Calculated properties

At the DFT-r2SCAN level, an extra F atom in amorphous Ru72B28 (in one cell, at the highest saddle of the easiest endless path, with nearby atoms B 1.89, Ru 2.11, Ru 2.22, Ru 2.27, Ru 2.28 Å away) (remark: a learned potential made the glass; no mode is imaginary here, as the unstable one also moves the host) shows a vibrational frequency of F in the fixed host (lowest of three modes) of 131 cm⁻¹, a vibrational frequency of F in the fixed host (middle of three modes) of 223 cm⁻¹ and a vibrational frequency of F in the fixed host (highest of three modes) of 315 cm⁻¹.
At the r²SCAN with semicore states level, an O atom (bonded to 2 In and 1 Zn at 1.98 to 2.11 Å) in amorphous In-Ga-Zn oxide (In:Ga:Zn = 4:1:1) (defect-free, quenched sample 7) (remark: such values missed their lab check; a learned potential made the glass) shows a quadrupole coupling C_Q of ¹⁷O of 5.37 MHz.
According to rev-vdW-DF2, gaseous Mo(C5H5)(allyl)(CO)2 (from the crystal with space group P21/c, 8 formula units per primitive cell, hypothetical packing copied from the Cr analogue, an ordered model of a disordered crystal) has a lowest harmonic wavenumber of 32 cm-1.
At the r²SCAN+rVV10 level, the reaction SnCl2(g) + H* → SnHCl2* (insertion in a surface bond) at a surface Si atom on H/Si(111) (in-plane supercell area of 1.15 nm²) shows a length of the new Sn-Si bond in the product of 2.59 Å and a length of the new Sn-H bond in the product of 1.71 Å.
At the r²SCAN molecular dynamics level, one impact of a neutral 25 eV Ar atom on Cl-dosed clean W(110), 7.1 Cl atoms/nm² (normal incidence, b(Cl) = 1.48 Å and b(W) = 0.57 Å, with Cl 1.9 Å above the top and W at it, T_s = 0 K, taken at maximum projectile force) (remark: one trajectory, not a mean) shows a force on the projectile of 20.7 eV/Å, a distance from the projectile to the nearest W atom of 1.87 Å, a depth of the projectile (below the host's highest atom, negative above it) of -1.55 Å and a kinetic energy of the projectile of 5.95 eV.
At the optB86b-vdW on r²SCAN geometries level, Sn diffusion via vacancies in RuTi in Pm-3m (replacing titanium, with a titanium-site vacancy as its partner) (remark: not checked against measurements; an upper bound; activation energies built on it missed their lab check) shows a migration barrier (in all three dimensions) of 2.60 eV and a top of the highest hop in which the guest moves (above the lowest guest-vacancy pair) of 2.47 eV.
According to rev-vdW-DF2, the band of the C-H stretch of CH3 bonded to C (the lower in wavenumber of 2 such; 2 modes per cell) at the reacting site after the step SiH3(NiPr2) → SiH3* + NiPr2* on bare Mo(110) (1.1 nm² cell) (remark: the product may have lower forms) has a mean length of the stretching bonds of 1.110 Å.
According to transition-state theory on r²SCAN+rVV10, the isolated Pd adatom on Au(111) at an A step (square microfacet) (remark: this method missed its lab check on barriers; only a scale, as the barrier is under 3 kT) has a rate per path of hopping on the terrace (400 °C) of 1.1e+11 s⁻¹.
According to r²SCAN with semicore states, a Ga atom (bonded to 4 O at 1.79 to 1.92 Å) in Ga2O3 in the amorphous state (quenched structure 8, no defects) (remark: such values missed their lab check; a learned potential made the glass) has a quadrupole coupling C_Q of ⁷¹Ga of 15.8 MHz.
According to r²SCAN ΔSCF on r²SCAN+rVV10 geometries, an S atom (bonded to 2 O, and to Ni of the surface) of intact adsorbed SO2 on bare Pnma-NiSi(010) (shortest cell edge along b) (θ = 0.89 nm⁻²) (remark: its lab check passed, but had no case like this; the thin slab distorts; the surface is metastable, as it has a lower form) has a core-level S 2p3/2 binding energy (from the Fermi level, calibrated to one measured line) of 164.78 eV.
At the DLPNO-CCSD(T)/CBS//B3LYP-D4 plus ωB97M-V/SMD solvation level, the aq. reaction producing Si(CH3)3(NH2) + SiF4 from Si(CH3)3(NHSiF3) + HF (un-ionized molecules at 1 M in pure water, without explicit solvation) (remark: checked against only a few measurements; the continuum hydrates HF too weakly) shows a Gibbs energy of reaction at 25 °C of -35.7 kJ/mol.
According to DFT-r2SCAN, AlAs in F-43m (under a constant hydrostatic pressure of 8 GPa, in tension along [100], other stresses relaxed, stress and strain counted from the hydrostatic state) has a volume change (at 15% tensile strain) of 4.7 %, a volume change (at 17.5% tensile strain) of 5.8 % and a volume change (at 20% tensile strain) of 6.9 %.